Formula & System & Method & Remark & Monolayer thickness (from the uncoated surface's top atom to the molecules', not counting H) [Å] \\
\hline
pristine Rh(111) & ordered monolayer of the phosphonic acid C6H2F5O3P (R-PO(OH)2 → RPO3H* + ½ H2, R = pentafluorophenyl), 3.22 × 10¹⁴ molecules/cm², 2 per cell & rev-vdW-DF2 & this kind of calculation missed its lab check & 8.7 \\
bare NiAl(110) & ordered monolayer of the amine C10H6F17N (R-NH2 → RNH2*, R = 1H,1H,2H,2H-perfluorodecyl), 2.89 molecules per nm², 1 per cell & rev-vdW-DF2 & this kind of calculation missed its lab check & 11.8 \\
α-quartz SiO2(0001) with 9.7 geminal silanols per nm² & ordered monolayer of the aminosilane C10H16F9NSi (O-H* + R-SiMe2(NMe2) → O-SiMe2R* + HNMe2, R = 1H,1H,2H,2H-perfluorohexyl), 1.95 molecules per nm², 2 per cell & rev-vdW-DF2 & this kind of calculation missed its lab check & 7.8 \\
pristine Al(111) & ordered monolayer of the carboxylic acid C7H5F9O2 (R-COOH → RCOO* + ½ H2, R = 1H,1H,2H,2H-perfluorohexyl), 2.9 × 10¹⁴ molecules/cm², 1 per cell & rev-vdW-DF2 & this kind of calculation missed its lab check & 9.0 \\
bare RuO2(110) & ordered monolayer of the phosphonic acid C4H11O3P (R-PO(OH)2 → RPO3H* + H*, R = butyl, H* on a surface anion), 5.1 molecules per nm², 2 per cell & rev-vdW-DF2 & this kind of calculation missed its lab check; r2SCAN+rVV10's magnetism here may be an artefact; not every molecule is bonded to the surface; a proton has passed between the heads, so the equation gives their average form; without spin, though the layer may be magnetic & 7.4 \\
clean RuAl(110) & ordered monolayer of the sulfonic acid C6H6O3S (R-SO3H → RSO3* + ½ H2, R = phenyl), 3.99 × 10¹⁴ molecules/cm², 2 per cell & rev-vdW-DF2 & this kind of calculation missed its lab check; r2SCAN+rVV10's magnetism here may be an artefact & 7.1 \\
bare Co(0001) & ordered monolayer of the carboxylic acid C7H5F9O2 (R-COOH → RCOO* + ½ H2, R = 1H,1H,2H,2H-perfluorohexyl), 3.81 molecules per nm², 2 per cell & rev-vdW-DF2 & this kind of calculation missed its lab check & 10.5 \\
pristine Cu(100) & ordered monolayer of the phosphonic acid C6H6F9O3P (R-PO(OH)2 → RPO3H* + ½ H2, R = 1H,1H,2H,2H-perfluorohexyl), 2.25 × 10¹⁴ molecules/cm², 1 per cell & rev-vdW-DF2 & this kind of calculation missed its lab check & 8.3 \\